DFT results

[r²SCAN] 4H-SiC (P63mc) with N on 0.781% of the Si sites (3.8×10²⁰ cm⁻³), periodic array of neutral dopants, site beside 4 C (quasi-cubic), at the undoped r2SCAN lattice, site symmetry m, no spin-orbit coupling (remark: not checked against measurements; another form is close in energy, and other methods may prefer it): total magnetization per dopant atom = 1 μB, magnetic moment of the nitrogen atom = 0.22 μB, spin magnetic moment on the atoms coordinating N = 0.28 μB
[TASK on r²SCAN geometries] F-43m SiGe host with vanadium incorporated at 1.56% of the silicon lattice positions (3.7×10²⁰ cm⁻³), ordered alloy, periodic dopants in charge state q = 0, undoped lattice parameters from r2SCAN, w/o SOC (remark: not checked against measurements): total magnetization per dopant atom = 2.56 μB, magnetic moment of the vanadium atom = 2.40 μB, spin magnetic moment on the atoms coordinating V = -0.24 μB